PBE0-D3(BJ)//ωB97X-D3(BJ) run on electron-attachment-induced fragmentation of vapor-phase Si2H5Cl into SiH3SiHCl⁻ and neutral H, parent molecule: chlorodisilane (remark: not checked against measurements) finished: thermochemical threshold energy at 0 K = 1.51 eV
ωB97X-D3(BJ) run on gaseous Sb(OEt)⁺, doublet, cation of: ethoxoantimony finished: Hirshfeld charge on the Sb atom = 0.90 e, Hirshfeld charge on the ethoxo ligand = 0.10 e, Hirshfeld spin population on the Sb atom = 0.90, Hirshfeld spin population on the ethoxo ligand = 0.10
r2SCAN-D4//ωB97X-D3(BJ) run on gaseous TiOI2, name: diiodooxotitanium (remark: not checked against measurements; probably a little low, as the bonds to iodine come out too short) finished: vertical electron affinity = 2.38 eV, anion vertical detachment energy = 2.79 eV
ωB97M-V/SMD//B3LYP-D4 run on first TS on the Si–N cleavage pathway for water attack on the SiCN model cluster Si(OH)3-NHCH3 in aqueous solution, 3 further explicit waters, in pure water, associative path; at this point: Si-O forms and H transfer finished: Si-N Wiberg bond order (bond to the leaving group) = 0.43, intrinsic atomic orbital charge on the central Si = 1.83 e, intrinsic atomic orbital charge on the leaving N = -0.62 e, Si-O Wiberg bond order (forming bond) = 0.36
HSE06 on r2SCAN geometries run on a-InGaZnO4 (low density, 5.24 g/cc), Ga atom (bonded to 4 O; 3.50 Å from the defect) at an O vacancy holding one H (charge -1; as H on metal; the missing O was bonded to 2 In and 1 Ga; nearest metals In at 1.6 Å, In at 2.0 Å, In at 2.9 Å, In at 3.5 Å and Ga at 3.5 Å) (remark: such values missed their lab check; a learned potential made the glass; metals trap two of the electrons, and in HSE06 such forms are almost never as stable as charge +1) finished: quadrupole coupling C_Q of ⁷¹Ga = -17.0 MHz
r2SCAN+rVV10 run on Cu/1T-PtSe2 monolayer (single adatom) (remark: may depend on the cell and k-mesh) finished: distance to the nearest Se atom (at its lowest site) = 2.39 Å, height above the clean surface's outermost atom (at its lowest site) = 1.23 Å, Bader charge (at its lowest site) = 0.40 e, magnitude of its Hirshfeld spin moment (at its lowest site) = 0.05 μB
harmonic transition-state theory on r2SCAN+rVV10//rev-vdW-DF2 run on decomposition of surface-bound CHCHCC(C)O to surface-bound CCHCC(C)O and hydrogen adatom on Ir(211) (remark: the same calculation in rev-vdW-DF2 missed its lab check on barriers) finished: log10 of the forward rate constant in s⁻¹ (200 °C) = 5.8, log10 of the forward rate constant in s⁻¹ (300 °C) = 7.1, log10 of the forward rate constant in s⁻¹ (400 °C) = 8.0, log10 of the backward rate constant in s⁻¹ (300 °C, per site at unit coverages) = 4.9
harmonic transition-state theory on r2SCAN+rVV10//rev-vdW-DF2 run on reaction Rh(acac)(cod)* → Rh(cyclo[CH2CH2CHCHCH2CHCHCH])(acac)* + H* on Rh(111) precovered with 1.3 acac per nm², 1.57 nm² cell, acac: acetylacetonate, cod: 1,5-cyclooctadiene (remark: the same calculation in rev-vdW-DF2 missed its lab check on clean surfaces' barriers; the slab's lower magnetic state isn't used; may be too fast, as any rise to the separated fragments isn't counted) finished: log10 of the forward rate constant in s⁻¹ (200 °C) = 6.4, log10 of the forward rate constant in s⁻¹ (300 °C) = 7.5, log10 of the forward rate constant in s⁻¹ (400 °C) = 8.3
ωB97X-D3(BJ) run on product complex of the gas-phase ligand exchange WF6 + Al(N(CH3)2)3 → W(N(CH3)2)F5 + Al(N(CH3)2)2F, singlet state finished: W-F distance (bond that the reaction breaks) = 2.16 Å, W-F Mayer bond order (bond that the reaction breaks) = 0.42, Al-N distance (bond that the reaction breaks) = 3.55 Å, Al-N Mayer bond order (bond that the reaction breaks) = 0.00, W-N distance (bond that the reaction forms) = 1.91 Å, W-N Mayer bond order (bond that the reaction forms) = 1.40
r2SCAN ΔSCF on r2SCAN+rVV10 geometries run on (2×2)-O_hcp/Ru(0001) at θ_O = 0.25, C atom (in C6H18N3Sn; bonded to 3 H and N; C-N 1.47 Å; one of 5 alike) of reacted Sn(NMe2)4 (split into C6H18N3Sn (on Ru) and C2H6N (on Ru)), θ = 0.99 nm⁻² (remark: its lab check passed, but had no case like this; other products may be lower) finished: core-level C 1s binding energy (from the Fermi level, calibrated to one measured line) = 284.89 eV
transition-state theory on RPBE//r2SCAN+rVV10 run on clean Mo(110), reaction NH2* → NH* + H* (ligand's decomposition on a metal; following NH3 → NH2* + H), 1.12 nm² slab cell finished: log10 of the rate constant of crossing the barrier in s⁻¹ (100 °C) = 6.7, log10 of the rate constant of crossing the barrier in s⁻¹ (200 °C) = 8.0, log10 of the rate constant of crossing the barrier in s⁻¹ (300 °C) = 8.9, log10 of the rate constant of crossing the barrier in s⁻¹ (400 °C) = 9.5
DD-PBE0 on HSE06 geometries run on 4H-silicon carbide, point defect Co_{Si}, 4H host, h site of the Si sublattice, 0 charge state, spin-1/2, near-Cs symmetry (remark: may be spin-contaminated) finished: net spin on all the C atoms = -0.10 electrons, net spin on all the Co atoms = 1.01 electrons, net spin on all the Si atoms = 0.08 electrons
transition-state theory on HSE06-D3(BJ)//r2SCAN+rVV10 run on amorphous HfO2 with 6.7 F per nm², etch step *HfF5 + *O + HF(g) + HF(g) → *HfF5-F + *O-H + HF(g) (HF splitting its H-F bond over HfF5 and O, with a second HF as the proton's relay), at a site where one Hf atom starts bonded to F at 1.89, F at 2.06, F at 2.09, F at 2.15, F at 2.16, O at 1.96 Å, 1.19 nm² cell (remark: not checked against measurements; one patch of a glass that a learned potential made; one site of one small amorphous model; the barrier may be largely the molecule's release from another site; the products lie above the transition state; the surface is metastable, as it has a lower form) finished: log10 of the rate constant of crossing the barrier in s⁻¹ (from the adsorbed state, 25 °C) = 5.4, log10 of the rate constant of crossing the barrier in s⁻¹ (from the adsorbed state, 250 °C) = 8.9, log10 of the rate constant of crossing the barrier in s⁻¹ (from the adsorbed state, 600 °C) = 10.8
r2SCAN+rVV10 run on slab model of the orthorhombic Pbcn Hf0.5Zr0.5O2 (100) surface (free-standing, 6 cation layers), indexed using lattice parameters 4.9, 5.7 and 5.2 Å, alternating planes of hafnium and zirconium, uptake of 1 H2O per 30 Å² cell on each face (remark: not checked against measurements) finished: mean bond length of O bound to 2 cations (at the surface) = 1.98 Å, mean Bader charge of O bound to 2 cations (at the surface) = -1.22 e, mean bond length of O bound to 3 cations (at the surface) = 2.10 Å, mean Bader charge of O bound to 3 cations (at the surface) = -1.33 e, mean bond length of OH bound to 1 cation (at the surface) = 2.13 Å, mean Bader charge of OH bound to 1 cation (at the surface) = -0.72 e
scalar-relativistic r2SCAN run on Mg + Pb system (two neutral atoms in free space), lowest-energy spin-unrestricted solution found finished: expectation value of S² (2 Å apart) = 2.11, expectation value of S² (2.2 Å apart) = 2.13, expectation value of S² (2.4 Å apart) = 2.14, expectation value of S² (2.6 Å apart) = 2.14
r2SCAN+rVV10 run on tetragonal (P42/nmc) ZrO2 doped with 3.12 at.% Ge (cation basis), relaxed lattice parameters and positions (zero stress), one Zr31GeO64 SQS, no configurational averaging finished: effective coordination number of Ge = 4.0, mean bond length of Ge = 1.794 Å, effective coordination number of Zr = 6.7, mean bond length of Zr = 2.152 Å, effective coordination number of O = 3.2, mean bond length of O = 2.131 Å